Computed values

crystal  space group  functional  remark  energy of mixing ΔE_mix (reference states: Ba3Nb2O8 and Sr3Nb2O8, both in space group R-3m) [meV atom⁻¹]
BaNb2O8Sr2  R3m, No. 160  HSEsol  doubtful: it includes the strain energy of another functional's geometry  16.86
Ba2SrNb2O8  R-3m  MS2  doubtful: it includes the strain energy of another functional's geometry  16.09